AgCl, (001) film, about 11 Å thick, with K for the outermost Ag by r2SCAN+rVV10 => ionization energy 3.1 eV
rutile-type SiO$_2$(100) slab, t$_{film}$ = 6.3 Å by vdW-DF-cx => ionization energy 8.9 eV; vs experiment: SiO2 (amorphous): ionisation energy = 9.4 eV
orthorhombic MgGeN$_2$(100) slab, t$_{film}$ = 11.0 Å by LDA => ionization energy 4.9 eV
YLuCl6 (C2), sheet, 4 layers by PBE+D3(BJ) => ionization energy 8.1 eV
Zn$_2$SSe(010) slab (Cm), t$_{film}$ = 5.8 Å by PBE0@PBE => ionization energy 7.1 eV
SiS2 (P42/nmc), sheet, 2 layers by RPBE+D3 => ionization energy 5.5 eV
ScInN$_2$(110) slab (P4/mmm), t$_{film}$ = 4.5 Å by PBE => ionization energy 3.6 eV
SnZnSe$_2$ (R3m), sheet, number of layers: 2 by PBE+D3 (remark: doubtful) => ionization energy 6.2 eV